Calculated properties

According to LDA, InBP2 (R3m) has a K0 of 91 GPa.
At the LDA level, MnCo2 (P-3m1) (+2% uniaxial strain along [1-100]) shows an electronic DOS in a window of about ±0.2 eV centered on the Fermi energy of 1.593 states/eV per atom, a ⟨vF⟩ of 2.794 10⁵ m/s, an elastic strain energy of 5.439 meV atom⁻¹ and a tension-positive uniaxial stress of 8.776 GPa.